{"formula": "Sc2GaP", "sg": "R-3m, No. 166", "xc": "LDA", "remark": "doubtful: it includes the strain energy of another functional's geometry", "ΔH_f [eV per atom]": -1.0}
{"formula": "Y6InBiCO", "sg": "F-43m, No. 216", "xc": "MACE-MPA-0 (machine-learned potential)", "ΔH_f [eV per atom]": -1.1}
{"formula": "Ta2NbN3", "sg": "P-62c, No. 190", "xc": "r²SCAN", "ΔH_f [eV per atom]": -1.4}
{"formula": "CaCO3", "sg": "Imm2, No. 44", "xc": "AM05", "remark": "doubtful: it includes the strain energy of another functional's geometry", "ΔH_f [eV per atom]": -2.2, "observed": "CaCO3 (trigonal, R-3c): formation enthalpy -1207 kJ/mol"}
{"formula": "CsCuC2", "sg": "P4_2/mmc, No. 131", "xc": "r²SCAN", "ΔH_f [eV per atom]": 0.2}
{"formula": "La2PdCuGe2", "sg": "P-6m2, No. 187", "xc": "LDA", "ΔH_f [eV per atom]": -0.8}
{"formula": "KSrHf2O6", "sg": "P4/mmm, No. 123", "xc": "HSE", "ΔH_f [eV per atom]": -2.9}
{"formula": "Zn2OCl2", "sg": "P-3m1, No. 164", "xc": "SevenNet-0+D3(BJ) (machine-learned potential)", "ΔH_f [eV per atom]": -1.2}
{"formula": "Sc2TiS4", "sg": "Cmmm, No. 65", "xc": "HSE", "ΔH_f [eV per atom]": -1.9}
{"formula": "ZrNb2N3", "sg": "P4/nmm, No. 129", "xc": "r²SCAN", "ΔH_f [eV per atom]": -1.4}
{"formula": "Ir2Hg5", "sg": "C2/m, No. 12", "xc": "r²SCAN", "ΔH_f [eV per atom]": 0.3}
{"formula": "InGaAl2N3P", "sg": "Pm, No. 6", "xc": "GGA-PBEsol", "ΔH_f [eV per atom]": -0.5}
{"formula": "SrAu2GeS2Se2", "sg": "C2, No. 5", "xc": "r²SCAN", "ΔH_f [eV per atom]": -0.8}
{"formula": "V3NbRu2", "sg": "P4/mmm, No. 123", "xc": "r²SCAN+SOC", "ΔH_f [eV per atom]": -0.2}
{"formula": "Sr4CdCuP2As2", "sg": "Pm, No. 6", "xc": "MACE-MPA-0 (machine-learned potential)", "ΔH_f [eV per atom]": -0.8}
{"formula": "TiNbGe", "sg": "P4/nmm, No. 129", "xc": "PET-OMAD-S (machine-learned potential)", "ΔH_f [eV per atom]": -0.6}
{"formula": "Sc4P3S", "sg": "Cmmm, No. 65", "xc": "r²SCAN+SOC", "ΔH_f [eV per atom]": -1.9}
{"formula": "LaNbSe4", "sg": "C2/c, No. 15", "xc": "r²SCAN", "ΔH_f [eV per atom]": -1.4}
{"formula": "MgLaIrGe2", "sg": "I-4m2", "xc": "HSE", "ΔH_f [eV per atom]": -0.8}
{"formula": "TiNb3Cu2Al6", "sg": "R3m", "xc": "HSE", "ΔH_f [eV per atom]": -0.5}
{"formula": "CsCaLaBr6", "sg": "P312", "xc": "WC", "remark": "doubtful: it includes the strain energy of another functional's geometry", "ΔH_f [eV per atom]": -2.1}
{"formula": "HfZrLi2", "sg": "P4mm, No. 99", "xc": "r²SCAN+SOC", "ΔH_f [eV per atom]": 0.1}
{"formula": "KGaO2", "sg": "Pna2_1, No. 33", "xc": "HSE", "ΔH_f [eV per atom]": -1.9}
{"formula": "CeOHI", "sg": "R-3m, No. 166", "xc": "r²SCAN+D3(BJ)", "ΔH_f [eV per atom]": -2.1}